Calculated properties

MgBe3O4 [P3m1], (11-20) surface, 4.3 Å film
functional: PBE
calculated smallest direct gap: 3.708 eV

wolframite InTaO4 [P2/c], neutral In-on-Ta antisite, 24-atom cell, from the pure elements
functional: MACE-MPA-0+D3(BJ) (machine-learned potential)
defect formation energy: 8.39 eV